Task: estimate the DFT-r2SCAN result for P substituting for Se in La5CSe4 (I4) (1 in 12).
Answer: ΔE_sub 0.68 eV

Q: What does DFT-r2SCAN give for Hf substituting for Ti in Ti2WRu6Al3 (P-3m1) (1 in 6)?
A: The ΔE_sub is 0.17 eV.

Task: estimate the SevenNet-0 (machine-learned potential) result for substitutional Sn on the Ga site (Sn_Ga) (next to 3 As and 1 Se) in Ga5As3Se3 (Pmm2, orthorhombic) (on 1 of 30 sublattice sites).
Answer: ΔE_sub 0.77 eV

Task: estimate the PET-OMat-S (machine-learned potential) result for Cu substituting for Fe (next to 3 Fe and 5 Si) in Fe2Si (P-3m1) (1 in 24).
Answer: ΔE_sub 0.98 eV